First-principles data

r²SCAN predicts that copper dissolved at low concentration in MgNb2B6 (#191) has a heat of solution of Cu of 1.47 eV, a heat of solution of Cu at saturation of 1.62 eV, a change of volume by one atom of Cu of -1.2 Å³ and an excess of the heat at saturation over that from the element of 0.15 eV.

r²SCAN predicts that copper dissolved at low concentration in TaW3 (#225) has a heat of solution of Cu of 1.69 eV, a heat of solution of Cu at saturation of 1.69 eV, a change of volume by one atom of Cu of -2.4 Å³ and an excess of the heat at saturation over that from the element of 0.00 eV.

r²SCAN gives a dilute Cu solute in FeIr4 (I4/m) a heat of solution of Cu of 0.25 eV, a heat of solution of Cu at saturation of 0.25 eV, a change of volume by one atom of Cu of -0.5 Å³ and an excess of the heat at saturation over that from the element of 0.00 eV.

r²SCAN predicts that copper dissolved at low concentration in Co6Ge2Si (#38) has a heat of solution of Cu of 0.15 eV, a heat of solution of Cu at saturation of 0.15 eV, a change of volume by one atom of Cu of 0.7 Å³ and an excess of the heat at saturation over that from the element of 0.00 eV.